DFT results

Formula, Space group, Functional, Result
ThCu₄Al₈, I4/mmm, G0W0 from r²SCAN, G0W0 electron lifetime at 2 eV 6.8 fs; inelastic mean free path (IMFP) of 2 eV electrons from G₀W₀ 2.8 nm; inelastic mean free path (IMFP) of 5 eV electrons from G₀W₀ 0.7 nm; quasihole lifetime at 2 eV from one-shot GW 14.3 fs; hole IMFP at 2 eV (G0W0) 6.3 nm
Ac₅Rh₂O₁₂, C2/m, r²SCAN, site magnetic moment (max.) 0.68 μ_B; μ_0M_s 0.00 T; energy gain of the FM state over the most stable alternative spin configuration -5 meV per magnetic atom